Fr1 In1 O2(110) surface (No. 122), 11.2 Å thin film
functional: PET-MAD-S 1.6 (machine-learned potential)
surface energy: 0.77 J/m²

ordered Ba0.75Sr0.25(001) surface (No. 63), 10.3 Å thin film
functional: HSE12s
remark: doubtful: it includes the strain energy of another functional's geometry
surface energy: 0.31 J/m²

O7 Sc2 Zr2(110) surface (No. 12), 15.8 Å thin film
functional: r2SCAN
remark: doubtful: the reference from which the result counts may be unsound
surface energy: 0.80 J/m²

Al3 Co2 Pd1(110) surface (No. 123), 7.9 Å thin film
functional: HSE12s
remark: doubtful: it includes the strain energy of another functional's geometry
surface energy: 0.32 J/m²

Co2Sb3 (R-3c), (10-11) surface, 7.9 Å film
functional: r2SCAN+rVV10
surface energy: 1.42 J/m²

B2 P1 Sb1(11-20) surface (No. 160), 6.9 Å thin film
functional: sX-LDA
remark: doubtful: it includes the strain energy of another functional's geometry
surface energy: 1.36 J/m²

As1 Ga3 In2 Sb4(100) surface (No. 44), 8.7 Å thin film
functional: HSE06
remark: doubtful: it includes the strain energy of another functional's geometry
surface energy: 0.45 J/m²

Ag2 Au2 Bi1 Sn1(100) surface (No. 107), 4.1 Å thin film
functional: r2SCAN
surface energy: 0.68 J/m²

Cr2 N2 Ti1 W1(110) surface (No. 99), 8.3 Å thin film
functional: LDA
remark: doubtful: it includes the strain energy of another functional's geometry
surface energy: 2.29 J/m²

Cd1 H1 K2 Sb1(100) surface (No. 11), 14.1 Å thin film
functional: rMS-RPBEl
remark: doubtful: it includes the strain energy of another functional's geometry
surface energy: 0.09 J/m²

Al5 Pd6(001) surface (No. 71), 19.3 Å thin film
functional: PET-OMat-S (machine-learned potential)
surface energy: 1.19 J/m²

Ca1 Ge1 O3(11-20) surface (No. 148), 10.3 Å thin film
functional: SevenNet-l3i5+D3(BJ) (machine-learned potential)
surface energy: 1.00 J/m²

O3 Si1 Zn1(11-20) surface (No. 160), 9.4 Å thin film
functional: rigid-ion Morse (force field)
surface energy: 0.34 J/m²

Nb1 Si6 Ta1 W1(110) surface (No. 42), 8.0 Å thin film
functional: HSE06
remark: doubtful: it includes the strain energy of another functional's geometry
surface energy: 2.51 J/m²

Cu1 Zr8(001) surface (No. 139), 8.4 Å thin film
functional: LDA
remark: doubtful: it includes the strain energy of another functional's geometry
surface energy: 1.76 J/m²

Au1 La1 O3(100) surface (No. 11), 11.4 Å thin film
functional: PBEsol
surface energy: 0.62 J/m²

Cd1 S2 Te3 Zn4(010) surface (No. 8), 4.2 Å thin film
functional: r2SCAN
surface energy: 0.27 J/m²

Ca1 Rb2 Se4 Zn2(010) surface (No. 12), 8.2 Å thin film
functional: PBEsol
surface energy: 0.52 J/m²

Al2 Cu1 Ni3(100) surface (No. 65), 5.2 Å thin film
functional: PBEsol
surface energy: 2.32 J/m²

Ge2 Si2 Y3(001) surface (No. 12), 20.0 Å thin film
functional: r2SCAN+SOC
remark: doubtful: it includes the strain energy of another functional's geometry
surface energy: 1.02 J/m²

RhNiCuZn (F-43m), (110) surface, 4.1 Å film
functional: PBEsol
surface energy: 1.86 J/m²

IrSnSe (P21/c), (100) surface, 11.8 Å film
functional: LDA
remark: doubtful: it includes the strain energy of another functional's geometry
surface energy: 1.40 J/m²

Ag2 Na1 Se2 Tl1(11-20) surface (No. 164), 4.5 Å thin film
functional: WC
remark: doubtful: it includes the strain energy of another functional's geometry
surface energy: 0.40 J/m²

Pd6CuAl2 (Fmmm), (001) surface, 12.1 Å film
functional: PBEsol
surface energy: 1.77 J/m²